Simulation summary

HSE06 predicts that Ca2 Pd1 Pt4 Sn3 (space group No. 115) has a calculated band gap of 0.00 eV. r²SCAN gives Al2 Cu9 Ga1 (space group No. 123) an interband ε2 (3 eV) of 11 and an interband ε2 (5 eV) of 7.3. r²SCAN gives Sr2Pd5Zn4 (space group Fmmm) a resistivity times mean free path along worst axis of 27.9 ×10⁻¹⁶ Ω m². r²SCAN predicts that Co1 Li1 Sb1 Sc1 (space group No. 216) has a volume of 15.0 Å³ per atom. r²SCAN gives Lu-123 (Ba₂LuCu₃O₇) a shear modulus of 65.3 GPa, a Young's modulus of 167 GPa, a Poisson ratio of 0.28, a density of 7.35 g/cm³, a hydrostatic bulk modulus of 120 GPa and a universal anisotropy index of 0.60. r²SCAN predicts that R-niobium pentoxide has a hole mass (along c) of 1.1 m_e, a hole mass (along b) of 4.3 m_e and a hole mass (along a) of 10 m_e. r²SCAN gives Mg2FeIrAs2 (space group P-1) a volume of 16.8 Å³ per atom. r²SCAN gives Ta2Ru5AlB2 (space group P4/mbm) a colour CIELAB (L*) of 77, a colour CIELAB (a*) of -1, a colour CIELAB (b*) of 0.00 and a colour CIELAB (C*) of 1.